DFT results

[DFT (r2SCAN)] ZrMoSi(100) surface (#62), Si termination above Mo: surface formation energy = 2.76 J m⁻²
[DFT (r2SCAN)] CaCu2GaF8 (C2/m), (11-1) surface, ending in half a plane of Ca over F: surface formation energy = 0.51 J m⁻²
[DFT (r2SCAN)] L12 CuAu3(111) surface, CuAu3 termination above CuAu3: surface formation energy = 0.99 J m⁻²
[DFT (r2SCAN)] ScCu4In(100) surface (#216), half a layer of Sc termination above 2 Cu: surface formation energy = 1.68 J m⁻²
[DFT (r2SCAN)] Ca2PN3 (Cmce), (021) surface, ending in Ca over N, Ca (out of CaN), N (out of CaN), P, N and Ca: surface formation energy = 1.51 J m⁻²
[r²SCAN+rVV10] ScAs3S6 (P21/m), (100) surface, ending in As over 2 S: surface formation energy = 0.22 J m⁻²
[DFT (r2SCAN)] AgCuIn2S4(102) surface (#121), S termination above AgCuIn2S2: surface formation energy = 0.48 J m⁻²
[DFT (r2SCAN)] SrAu2Al(001) surface (#62), Au termination above Al: surface formation energy = 0.82 J m⁻²